* a free-standing (110) film of 6 cation layers cut from tetragonal (P42/nmc) Hf0.5Zr0.5O2, indexed on a 3.6 × 3.6 × 5.2 Å cell, Hf and Zr in alternate planes, with 1 × (O replaced by 2 Cl) on each face per 26 Å² cell: PBEsol on r2SCAN+rVV10 geometries (remark: not checked against measurements; the film left that phase as it relaxed, and what it became depends on the search) excess energy normalised to surface area, averaged over both sides, taking the crystal and free HCl and H2O at 0 K as zero 0.666 J/m^2, E_form referenced to monoclinic P21/c bulk and free molecular HCl and H2O at 0 K 288.3 meV per cation, absolute difference in E_vac between the top and bottom surfaces 0.10 eV